DFT results

| Formula | Symmetry | Case | Functional | Remark | WF [eV] |
|---|---|---|---|---|---|
| (001)-oriented Cu4 Mn1 Te4 surface | I-42m | film thickness 5.9 Å | r²SCAN | - | 4.7 |
| Gd2CoAl4Ge2 | I4/mmm | (100) surface, 4.1 Å film | PBEsol | - | 3.8 |
| (100)-oriented Ir1 Sn4 surface | P4/nbm | film thickness 6.3 Å | PBEsol | - | 4.2 |
| Ti4Fe2As3 | Amm2 | (010) surface, 5.5 Å film | PBEsol | - | 4.0 |
| (11-20)-oriented B4 Sc1 V1 surface | P6/mmm | film thickness 9.1 Å | OFR2 | - | 4.5 |
| Co2Te2ClBr | Pmm2 | sheet, 2 layers | r²SCAN | doubtful | 6.4 |
| TaNi5 | C2/m | (100) surface, 15.2 Å film | r²SCAN | - | 4.7 |
| W2Co | I4/mcm | (101) surface, 3.7 Å film | r²SCAN | - | 4.6 |
| (100)-oriented Ca5 Sr1 Zn6 surface | Cmmm | film thickness 7.8 Å | PBEsol | - | 3.1 |
| Ni1 O2 Pt1 | - | (11-20) slab, ~7 Å thick, indexed on the ordered crystal's axes | HSE06 | not the ground state | 4.9 |
| (001)-oriented Co1 Ni6 Pt5 surface | Immm | film thickness 16.8 Å | r²SCAN | - | 5.2 |
| (001)-oriented Pd12 W1 surface | Im-3 | film thickness 11.0 Å | rev-vdW-DF2 | - | 5.2 |
| Bi2 La1 Pd1 | - | (101) slab, ~8 Å thick, indexed on the ordered crystal's axes | r²SCAN | - | 4.2 |
| (100)-oriented Au2 Zr1 surface | I4/mmm | film thickness 8.9 Å | LDA | - | 4.5 |
| (001)-oriented O3 Si1 V1 surface | C2/c | film thickness 9.9 Å | r²SCAN | not the ground state | 4.0 |
| Ba6IrPt | R-3 | (11-20) surface, 11.4 Å film | r²SCAN+SOC | - | 2.2 |
| ordered Sn0.5Ge0.5Se2 | - | Sb_Sn in a sheet, 1-in-4 replacement | r²SCAN | - | 5.6 |
| (110)-oriented Ir1 Ta8 surface | I4/mmm | film thickness 20.5 Å | PBEsol | - | 4.9 |
| Y3Co2Sn3 | C2/m | (010) surface, 4.3 Å film | PBEsol | - | 4.1 |
| (101)-oriented Rh5 Si1 Zn4 surface | P4/mmm | film thickness 5.8 Å | PBEsol | - | 4.5 |
| (010)-oriented Hf2 N1 surface | Pnnm | film thickness 13.6 Å | r²SCAN+D3(BJ)+SOC | - | 3.7 |
| (110)-oriented ordered InP0.5As0.5 surface | P4/mmm | film thickness 8.3 Å | HSE06 | - | 4.9 |
| (110)-oriented Ba1 Sr2 Zn1 surface | P4/mmm | film thickness 11.2 Å | PBEsol | - | 2.6 |
| (001)-oriented Nb1 Ni2 Rh1 surface | Pmmn | film thickness 4.6 Å | LDA | - | 4.8 |